First-principles data

When N_C–Va_C in 4H-SiC (hk configuration on C sites, total magnetic moment 1 μ_B for q = +2 and 0 μ_B for q = +1) is calculated with DFT-HSE06 (remark: the pair isn't bound at some charges; such values missed their lab check), the FWHM at 0 K of the luminescence from hole capture by a centre of charge +1 is 0.40 eV.

We ran HISS on Ti_Hf–Li_i in monoclinic HfO2 (P21/c, #14) (net magnetization 1 μB (q = +2), 0 μB (q = +1)) (remark: the same atoms are lower as another defect; such values missed their lab check) and found that its 0 K emission peak width (FWHM) for capture of a CBM electron by the +2 charge state is 0.57 eV.